Simulation summary

Compound & Space group & Case & Functional & Remark & Result \\
\hline
Sn6Ge7Pb3 & Pm & at 1 GPa & optB88-vdW & - & DOS within ~0.4 eV of E$_F$ 0.224 states/eV per atom \\
Si5Ge6C & Pm & - & DFT-LDA & - & DOS within ~0.4 eV of E$_F$ 0.070 states/eV per atom \\
PtCu15 & P-6m2 & - & DFT (PBEsol) & - & DOS within ~0.4 eV of E$_F$ 0.358 states/eV per atom \\
Sn$_3$Sb$_2$Se$_6$ & P$\bar{3}$1m & shear strain of +0.75% between the [11$\bar{2}$0] and [0001] directions & DFT (r2SCAN) & - & DOS within ~0.4 eV of E$_F$ 0.138 states/eV per atom; strain energy E$_s$ 0.130 meV atom⁻¹; τ 0.194 GPa \\
TaWNb2Si4P4 & I4mm & - & rev-vdW-DF2 & - & DOS within ~0.4 eV of E$_F$ 0.241 states/eV per atom \\
Cr$_4$V$_3$ & R$\bar{3}$ & +1% strain applied along the [0001] axis & SG4 & - & DOS within ~0.4 eV of E$_F$ 0.893 states/eV per atom \\
SnVTa$_2$Se$_8$ & P3m1 & - & optB86b-vdW+SOC & - & DOS within ~0.4 eV of E$_F$ 0.510 states/eV per atom; largest on-site spin moment 1.237 μ_B; maximum absolute m$_{orb}$ over all atomic sites 0.031 μ_B \\
Hf6ZrTiN2 & P4/mmm & P4/mmm order with 67% unlike pairs & SG4 & - & DOS within ~0.4 eV of E$_F$ 0.882 states/eV per atom \\
Ru$_4$MnGe$_3$ & I4/mmm & - & optB88-vdW & - & DOS within ~0.4 eV of E$_F$ 0.503 states/eV per atom; largest on-site spin moment 3.021 μ_B \\
InB$_6$N$_4$As$_3$ & Imm2 & - & GFN1-xTB (tight binding) & - & DOS within ~0.4 eV of E$_F$ 0.076 states/eV per atom \\
CuNiBa$_6$ & P$\bar{3}$1c & - & DFT (r2SCAN) & - & DOS within ~0.4 eV of E$_F$ 0.939 states/eV per atom; G$_H$ 6.83 GPa; Young's modulus (Voigt–Reuss–Hill average) 17.14 GPa; stiffness matrix element C11 20.75 GPa; stiffness matrix element C12 6.94 GPa; stiffness matrix element C13 5.78 GPa \\
Sn$_3$Si$_4$C$_2$Ge$_5$ & R3m & - & rSCAN & - & DOS within ~0.4 eV of E$_F$ 0.147 states/eV per atom \\
Bi$_4$Ni$_2$Pd$_2$TiHf$_2$ & Pm & P = 8 GPa & SG4 & - & DOS within ~0.4 eV of E$_F$ 0.557 states/eV per atom \\
ScCo2C & P6222 & +1.2% uniaxial strain along [1-100] & DFT (PBEsol) & - & DOS within ~0.4 eV of E$_F$ 0.870 states/eV per atom; strain energy E$_s$ 1.116 meV atom⁻¹; uniaxial stress (+ tensile, − compressive) 2.584 GPa \\
NbTaCN & Cm & - & DFT (r2SCAN) & - & DOS within ~0.4 eV of E$_F$ 0.293 states/eV per atom; total-energy difference E − E(ordered C2/m) -0.413 meV atom⁻¹ \\
Ga$_3$Ca$_2$Sr$_2$GeN$_4$ & Pm & constrained to the Sr$_2$Ca$_2$Si$_3$GeN$_4$ lattice & MS-B86bl & - & DOS within ~0.4 eV of E$_F$ 0.176 states/eV per atom \\
Ti2SnMoS8 & Pmm2 & on the lattice of Ti2VMoS8 & rev-vdW-DF2 & - & DOS within ~0.4 eV of E$_F$ 0.499 states/eV per atom \\
C2H6Te6 & P21/c & - & HSE06+D3(BJ) & - & DOS within ~0.4 eV of E$_F$ 0.164 states/eV per atom \\
Nb5Ge3 & I4/mcm & - & DFT (PBEsol) & - & DOS within ~0.4 eV of E$_F$ 0.449 states/eV per atom \\
Sn4ZrSTe9 & Cm & - & rVV10 & - & DOS within ~0.4 eV of E$_F$ 0.582 states/eV per atom \\
HgInPd$_{10}$Se$_2$ & I4/mmm & - & DFT (r2SCAN) & - & DOS within ~0.4 eV of E$_F$ 0.340 states/eV per atom \\
Sn$_3$TaTe$_8$ & P$\bar{3}$m1 & - & r2SCAN+rVV10 & - & DOS within ~0.4 eV of E$_F$ 0.458 states/eV per atom \\
HgZnRu$_2$Cr & Pmmn & - & DFT (PBEsol) & - & DOS within ~0.4 eV of E$_F$ 0.850 states/eV per atom; G$_H$ 49.15 GPa; Young's modulus (Voigt–Reuss–Hill average) 132.4 GPa; Poisson's ratio (Voigt–Reuss–Hill average) 0.347; longitudinal sound speed in the polycrystalline material 4.212 km s⁻¹; transverse sound velocity v$_t$ of the polycrystalline aggregate 2.039 km s⁻¹ \\
Ni$_5$Pt$_7$ & Pmm2 & (010) in-plane biaxial strain of +2%, no out-of-plane cell relaxation & DFT (PBEsol) & - & DOS within ~0.4 eV of E$_F$ 1.478 states/eV per atom; spin polarization P close to the Fermi level -42.65 %; largest on-site spin moment 0.821 μ_B; strain energy E$_s$ 17.45 meV atom⁻¹; mean in-plane stress σ$_∥$ (positive = tensile) 10.02 GPa \\
Co$_3$Sc$_2$Si & P6$_3$/mmc & - & DFT (r2SCAN) & doubtful: two programs disagree under PBEsol & DOS within ~0.4 eV of E$_F$ 0.928 states/eV per atom \\
AgCu$_3$Ni$_6$Ca$_2$ & Imm2 & - & DFT (r2SCAN) & - & DOS within ~0.4 eV of E$_F$ 0.936 states/eV per atom \\
NbW$_5$Ta$_6$ & Immm & - & N12 & - & DOS within ~0.4 eV of E$_F$ 0.893 states/eV per atom \\
ZnCo$_3$Hf$_2$ & P$\bar{3}$m1 & - & DFT (PBEsol) & - & DOS within ~0.4 eV of E$_F$ 0.627 states/eV per atom; spin polarization P close to the Fermi level 16.15 %; largest on-site spin moment 0.541 μ_B \\
NiPdRu$_2$SiGe$_3$ & Pm & - & DFT (PBEsol) & - & DOS within ~0.4 eV of E$_F$ 0.385 states/eV per atom \\
Ti$_8$Si$_2$C$_3$N & Cm & - & DFT (PBEsol) & - & DOS within ~0.4 eV of E$_F$ 0.467 states/eV per atom \\
Sn3Ge12C & P3m1 & - & hybrid DFT (HSE06) & - & DOS within ~0.4 eV of E$_F$ 0.074 states/eV per atom \\
Ti$_{6}$MoWFe$_{4}$ & I4/mmm, #139 & - & DFT (r2SCAN) & - & DOS within ~0.4 eV of E$_F$ 0.612 states/eV per atom \\